Computed values

Task: estimate the DFT-PBEsol result for the (110) surface of SnGe2 [Imma] (8.0 Å film, hydrogen-capped).
Answer: ionisation energy 4.8 eV

Task: estimate the HSEsol result for the (101) surface of AuGaSe2 [P42/m] (4.4 Å film).
Answer: ionisation energy 6.2 eV

Q: What does DFT-PBEsol give for the (1 0 0) surface plane of Br3KSn [Cmcm] (6.4 Å film)?
A: The ionisation energy is 4.2 eV.

Q: What does DFT-r2SCAN give for the (110) surface of Ag3TeSe4 [Pmn21] (11.0 Å film)?
A: The ionisation energy is 5.5 eV.